DFT results

At the r2SCAN+rVV10 level, an O atom (in a molecule with no bond to the surface; bonded to C and Si; accepting an H bond from O) of intact adsorbed (3-aminopropyl)triethoxysilane on amorphous SiO₂ bearing 4.1 OH groups per square nanometer (adsorbate coverage of 0.69 per nm²) (remark: one small patch, and a learned potential made the glass; the surface is metastable, as it has a lower form) shows an O-C bond distance of 1.44 Å, an O-Si bond distance of 1.67 Å, an accepted H-bond length (H···acceptor, O donor) of 1.64 Å and a vertical offset Δz from the highest non-H atom of the pre-adsorption surface of 1.4 Å. At the r2SCAN meta-GGA level, diffusion of the Al self-interstitial along the coincidence interface of IrAl(110) with Ta-terminated WC-type TaN(0001) (matched at 9:16 surface cells, rotated by 5.9°, TaN strained by -0.4% and -4.2%) (remark: this method missed its lab check; an idealized interface) shows a segregation energy relative to the same defect in bulk IrAl (negative = favourable) of -4.11 eV.